crystal; space group; system; theory; remark; result
amorphous InGaZnO₄ cooled from the melt at 3 K/ps; -; "Ga atom (bonded to 4 O; 3.55 Å from the defect) at an O vacancy holding one H (charge +1; as H on metal; the missing O was bonded to 3 In and 1 Zn; nearest metals Zn at 2.0 Å, In at 2.0 Å, In at 2.7 Å, In at 3.1 Å and Ga at 3.3 Å)"; r2SCAN meta-GGA; "such values missed their lab check; a learned potential made the glass"; "quadrupole coupling C_Q of ⁷¹Ga -11.0 MHz; field-gradient asymmetry η 0.80"
amorphous In-Ga-Zn oxide (In:Ga:Zn = 3:1:1); -; "Ga atom (bonded to 4 O; 3.53 Å from the defect) at an O vacancy (charge 0; the missing O was bonded to 3 In; nearest metals In at 1.9 Å, In at 1.9 Å, In at 2.0 Å, Ga at 3.5 Å and In at 3.8 Å)"; HSE06 on r2SCAN geometries; "such values missed their lab check; a learned potential made the glass"; quadrupole coupling C_Q of ⁷¹Ga -21.7 MHz
appearance of F⁺ from gaseous ZrF₃(OH) under electron impact (co-products: ZrF₂(OH) + 2 e⁻); -; -; CCSD(T)//ωB97X-D3(BJ); not checked against measurements; thermochemical threshold energy at 0 K 24.07 eV
freestanding Hf₀.₅Zr₀.₅O₂ membrane with (112) faces and 8 cation layers, derived from the tetragonal P42/nmc polymorph; -; 1 HF adsorbed on each side of the slab per 37 Å² cell, Hf and Zr on alternating planes, indexed to a 3.6 × 3.6 × 5.2 Å bulk cell; HSE06 on r2SCAN+rVV10 geometries; "not checked against measurements; it may have no barrier to the lower form; sensitive to the arrangement of H; only metastable"; magnitude of the difference between its faces' vacuum levels 0.11 eV
polar orthorhombic HfO₂ doped with 6.25% Sc (cation-site basis) with both compensating (1.56%) and uncompensated (3.12%) vacancies on the O sites; -; zero external stress, random alloy modelled by one Hf₃₀Sc₂O₆₁ SQS; DFT-LDA; not checked against measurements; "mean static permittivity (at fixed strain) 21.5; mean optical permittivity 5.61; static permittivity along the long axis a (at fixed strain) 19.2; static permittivity along b (at fixed strain) 23.0; static permittivity along the polar axis c (at fixed strain) 22.2"
rutile GeO₂; P4₂/mnm, tetragonal; interstitial Ru (Ruᵢ) diffusion, path: the lowest for long-range travel along one line, charge +2; DFT (PBEsol); not checked against measurements; migration barrier 2.63 eV
pyrrole adsorbed on W(110), with half a layer of O in threefold hollows (2×1); -; adsorbed as the whole molecule, 0.88 per square nanometre; r2SCAN+rVV10; not checked against measurements; adsorption energy (negative if bound) -0.96 eV
Si(100)-(2×1):Cl with one Cl per dimer atom; -; etch step (*Si)2(*SiCl)Si• + XeF2(g) → (*Si)2(*SiCl)SiF + XeF(g) (the dangling bond taking F from XeF2), 1.18 nm² surface cell; HSE06-D3(BJ)//r2SCAN+rVV10; not checked against measurements; "reaction energy (from the separated reactants to the separated products) -3.21 eV; reaction energy (from the separated reactants to the adsorbed products, before desorption) -3.42 eV; desorption energy of the gaseous product 0.21 eV"
amorphous phase of In-Ga-Zn-O with 1:1:2 cation stoichiometry; -; O atom (bonded to 4 Zn at 1.97 to 2.03 Å), quenched structure 3, no defects; HSE06 on r2SCAN geometries; "such values missed their lab check; a learned potential made the glass; the sign means little, as η is near 1"; quadrupole coupling C_Q of ¹⁷O -2.54 MHz
aqueous [Ba(C6H5O7)(H2O)5]⁻; -; "distorted dodecahedral, singlet, ligand bound by 1 alcohol OH and 2 carboxyl O, protonated at coordinated alcohol O; ligand, in any protonation state: citrate"; B3LYP-D4/C-PCM with no outer waters; -; "O-H bond length of the most positive H 0.970 Å; zero-point energy 612.4 kJ/mol; coordination number of Ba 8"
wurtzite GaN with 12.5% Be and 12.5% Hf on the cation sublattice; -; zero external stress, random alloy modelled by one Ga₃₆Be₆Hf₆N₄₈ SQS; r2SCAN meta-GGA; the same calculation in HSE06 missed its lab check; theoretical band gap (counting any defect levels) 2.4 eV
H-containing amorphous SiBCN (8 at.% H, simulated as Si₂₈B₂₄N₅₄C₈H₁₀); -; reaction Si-N + HF → Si-F + H-N of one molecule with one Si-N bond, one representative bond of length 1.74 Å between the attacked Si (bound to 4 N) and the departing N (bound to 1 B and 2 Si, at 116° and 121° to the bond); PBE0-D3(BJ) on r2SCAN+rVV10 geometries; "the same calculation in r2SCAN+rVV10 missed its lab check on reaction energies; the glass is a bond-switching model; other bonds change too; this glass's gap and easiest reactions may be those of defects; the attacked bond doesn't fully break"; reaction energy (from the free gas and the empty glass, negative if favourable) -0.09 eV
gaseous AlH(NEt2)⁻; -; singlet, anion of: (diethylamido)hydridoaluminium; ωB97X-D3(BJ); -; "Hirshfeld charge on the Al atom -0.26 e; Hirshfeld charge on the lone H on the central Al -0.26 e; Hirshfeld charge on the diethylamido ligand -0.48 e"
gaseous Se(OH); -; name: hydroxoselenium; ωB97X-D3(BJ); -; zero-point energy 0.353 eV
cation-deficient wurtzite GaN with 6.25% of cation sites vacant to compensate Hf on 18.8% of cation sites; -; zero external stress, random alloy modelled by one Ga₃₆Hf₉N₄₈ SQS; DFT-LDA; "not checked against measurements; functionals disagree widely"; electromechanical coupling kt² 6.4 %
a 4-atom Ta cluster on bare TiN(100); -; lowest flat-lying form; r2SCAN+rVV10; the program warned about an electronic state; "shortest Ta-Ta distance within the cluster 2.56 Å; shortest distance to a surface N atom 2.00 Å; net Bader charge on the cluster 0.74 e; net Hirshfeld spin moment on the cluster 1.6 μB; adhesion energy against the free cluster frozen in this shape (positive if bound) 11.99 eV"
CH₃C(CH)OH* dissociation to CH₂C(CH)OH* + H* at the (111) surface of nickel; -; -; harmonic transition-state theory on RPBE//rev-vdW-DF2; -; "log10 of the forward rate constant in s⁻¹ (200 °C) 3.9; log10 of the forward rate constant in s⁻¹ (300 °C) 5.4; log10 of the forward rate constant in s⁻¹ (400 °C) 6.4; log10 of the backward rate constant in s⁻¹ (300 °C, per site at unit coverages) 7.0"
amorphous AlF₃ model; -; reaction Al* + 3 F* + 2 SiCl4(g) → Al vacancy + AlFCl2(g) + 2 SiFCl3(g) at a top Al atom (originally bonded to 5 F), 1.39 nm² surface cell; RPBE//r2SCAN+rVV10; "r2SCAN+rVV10 missed its lab check on which materials etch; one site of one small amorphous model"; overall reaction energy per atom removed 1.91 eV
(110) Ni₂Si surface; Pnma, orthorhombic; outer planes as cut: Ni/Ni/Si/Si at depths of 0.0/0.4/0.5/0.7 Å, axes: 5.0 × 3.7 × 7.0 Å; RPBE//rev-vdW-DF2; not checked against measurements; surface energy 1.7 J/m²
cation–anion codoped Pca2₁ HfO₂ (Ta on 12.5% of cation sites, N on 6.25% of anion sites); -; at zero stress, one Hf₂₈Ta₄O₆₀N₄ SQS realization, spatially uniform switching, roles of polar and spacer layers exchanged; r2SCAN+rVV10; not checked against measurements; "switching barrier 93.6 meV per formula unit; energy of the reversed state relative to the start, with the dopants left in place 38.6 meV per formula unit; spontaneous polarization (half the charge switched along c) 56.5 μC/cm²"
O substituting for N at the 180° domain wall on (213̄0) in wurtzite AlN; -; +2% biaxial basal-plane strain, IDB* whose step shifts kinks spaced 2½ cells apart, defect in charge state +1, 82 Å² of boundary per defect; LDA on r2SCAN+rVV10 geometries; "not checked against measurements; uncorrected for its images' field, which can attract the wall"; "barrier for the wall to step through the defect (easier direction) 0.625 eV; barrier for the wall to step through the defect (harder direction) 0.625 eV; highest overall climb for the wall to pass the defect (easier direction) 0.897 eV; highest overall climb for the wall to pass the defect (harder direction) 0.945 eV"
wurtzite AlN with Be on 8.33% of the cation sites and Ti on 8.33% of the cation sites; -; stress-free, one quasi-random Al40Be4Ti4N48 cell; DFT (PBEsol); not checked against measurements; "lattice constant a 3.115 Å; lattice constant c 4.933 Å"
CH₂N* dissociation to HCN* + H* at the (101̄1) surface of ruthenium; -; -; optB88-vdW//rev-vdW-DF2; not checked against measurements; reaction energy (each species adsorbed separately) -0.19 eV
Si vacancy near the interface of SiO2 on 4H-SiC(11-20); -; at a depth of 5.3 Å in the 4H-SiC from interface 2, site bound to 4 C; HSE06 hybrid DFT; "one site in one model; the defect moves or rebonds away from this site"; "net spin moment (charge state 0) 2 μB; shortest distance across the vacancy, C-C (charge state 0) 1.57 Å; largest Hirshfeld spin of one atom, on C (charge state 0) 0.48 μB"
the gas-phase dissociation TaF5(NCMe)⁺ (rearranged) → TaF5⁺ + MeCN; -; NCMe: acetonitrile; ωB97M-V//ωB97X-D3(BJ); not checked against measurements; dissociation energy at 0 K 2.48 eV
gas-phase ion-pair dissociation e⁻ + SiH(NSi₂H₆) → Si(NSi₂H₆)⁺ + H⁻ + e⁻; -; -; ωB97M-V//ωB97X-D3(BJ); not checked against measurements; thermochemical threshold energy at 0 K 8.63 eV
NaCl-type MgO–BeO superlattice with (110) orientation; -; m = 1 and n = 1 cation layers, stress σ = 0, P21; HSE06 on r2SCAN+rVV10 geometries; "not checked against measurements; the rock-salt cell is probably only metastable"; theoretical band gap 6.7 eV
the gas-phase dissociation C2H5Cl → CH2Cl + CH3; -; parent molecule: chloroethane; r2SCAN-D4//ωB97X-D3(BJ); not checked against measurements; bond dissociation energy at 0 K 3.40 eV
amorphous phase of In-Ga-Zn-O with 10:1:1 cation stoichiometry; -; "In atom (bonded to 5 O; 2.51 Å from the defect) at an O vacancy holding one H (charge +1; as H on metal; the missing O was bonded to 4 In; nearest metals In at 2.2 Å, In at 2.2 Å, In at 2.5 Å, In at 3.1 Å and Zn at 3.4 Å)"; LAK on r2SCAN geometries; "such values missed their lab check, which had only other elements; a learned potential made the glass"; quadrupole coupling C_Q of ¹¹⁵In -373 MHz
4-layer stack of InSe in AbbA CaaC AbbA BaaB stacking; -; registry given bottom first, anions in caps; optB86b-vdW; not checked against measurements; "spacing between the facing atomic planes of layers 1 and 2 (from the bottom) 3.009 Å; spacing between the facing atomic planes of layers 2 and 3 (from the bottom) 3.003 Å; spacing between the facing atomic planes of layers 3 and 4 (from the bottom) 3.073 Å"
the aqueous equilibrium [TaF6]⁻ + F⁻ ⇌ [TaF7]²⁻; -; -; ωB97M-V/SMD//B3LYP-D4 with no outer waters; "this method missed its lab check; the method's mean absolute error on like measurements is 8.1 log units"; "log10 of the binding constant at 25 °C 8.5; standard Gibbs energy of reaction at 25 °C -48.6 kJ/mol"
gas-phase reaction HfCl3(NHiPr) → HfCl3(NH2) + propene; -; -; transition-state theory on ωB97M(2)//PBE0-D3(BJ); not checked against measurements; "log10 of the high-pressure rate constant in s⁻¹ (200 °C) -18.5; log10 of the high-pressure rate constant in s⁻¹ (300 °C) -12.7; log10 of the high-pressure rate constant in s⁻¹ (400 °C) -8.6"